Simulation summary

amorphous In-Ga oxide (In:Ga = 1:5), O atom (neighbours Ga at 1.84 Å (which has 4 O), Ga at 1.89 Å (3 O), In at 2.48 Å (6 O); 2.78 Å from the defect) at interstitial H (charge -1; as H on metal; nearest metals Ga at 1.6 Å, Ga at 2.9 Å, In at 3.4 Å, In at 3.4 Å and Ga at 3.5 Å) / r2SCAN meta-GGA (remark: such values missed their lab check; a learned potential made the glass; usually not the lowest form at this charge) / ¹⁷O C_Q: 5.25 MHz / quadrupole asymmetry parameter η: 0.36
a shorted capacitor of tetragonal (P4mm) BaTiO3 (001) between Fe(001) electrodes, 16 cation planes thick, ending in TiO2 below and BaO above, bcc Fe strained to fit the film, abrupt single-domain model, polarized away from the top interface / PBEsol with a finer k-mesh on r2SCAN+rVV10 geometries (remark: the same calculation in HSE06 missed its lab check; carriers spilled into the film in r2SCAN+rVV10, so barriers and fields reflect a pinned band edge, not the interface) / electron Schottky barrier height with polarization pointing away from the interface: -0.08 eV / electron Schottky barrier height with polarization pointing toward the interface: -0.09 eV / Schottky barrier for holes ΦBp (P away from the contact): 1.91 eV / Φp (P pointing toward the interface): 1.92 eV
reaction Hf(CpH)(NH2)* → Hf(CpH)* + NH2* on Hf/N-terminated HfN(100) / rev-vdW-DF2 (remark: this method puts whole depositions too far uphill) / energy change of the surface reaction, each species adsorbed on its own: 1.05 eV
H_i near the a-HfO₂/1L-WSe₂ interface, 4.0 Å into the amorphous HfO2 from interface 1, bonded to 1 O at charge +1, bonded to 2 Hf at charge -1, Fermi level at the VBM of monolayer WSe2, against H2 molecules / HSE06+D3(BJ) (remark: one site in one model; not checked against measurements) / E_f (q = +1): -0.77 eV / E_f (q = -1): 1.54 eV
thermal ALD of Ru on Ru(0001) from Ru(hfac)2(CO)2, then HI, then H2, doses: 10 Pa for 2 s then 100 Pa for 10 s then 100 Pa for 10 s, with 5 s purges, hfac: hexafluoroacetylacetonate / a mean-field microkinetic model on rev-vdW-DF2 (worse than guessing on published processes) (remark: this model missed its lab check; the model has no sink for the precursor's carbon, so any that stays limits growth; by-products leave only because the model's crowding weakens their binding; self-limited growth, with solid C favoured) / net growth per cycle (GPC) of Ru at 200 °C: 0.27 atoms/nm² / net growth per cycle (GPC) of Ru at 400 °C: 0.92 atoms/nm²
gold in Fm3̄m, Fᵢ migration, exposed to HF and H₂ at 1 bar each, extrapolated from infinite dilution, ignoring compound formation / r2SCAN+rVV10 + harmonic transition-state theory on rescaled r2SCAN geometries and vibrations (remark: not checked against measurements) / base-10 logarithm of the permeability in atoms per meter per second at 100 °C: -22.0 / base-10 logarithm of the permeability in atoms per meter per second at 400 °C: -4.1 / base-10 logarithm of the permeability in atoms per meter per second at 800 °C: 4.3
Rh atom dissolved interstitially in amorphous Ta₂O₅, defect charge +3, energetically preferred site of each cell, arithmetic mean over cells / r2SCAN meta-GGA (remark: a learned potential made the glass) / q_Bader(Rh): 1.42 e / net spin moment: 0.0 Bohr magnetons
heterostructure of SiO₂ on 4H-SiC with (11̄00) substrate orientation, C atom (bonded to 1 C at 1.51 Å and 3 Si at 1.94 to 1.98 Å; bonded to the added C; 1.1 Å into the 4H-SiC from the interface) at interstitial C (charge +1; spin moment 1 μB; 0.9 Å into the 4H-SiC from the interface) in a stack / HSE06 ΔSCF (remark: atoms' shifts narrowly missed their lab check; one small model of the interface; the mean of any spin-split line; includes a wider rearrangement of the stack; atoms move off their sites) / C 1s binding energy shift with respect to the same atom without the defect: 1.60 eV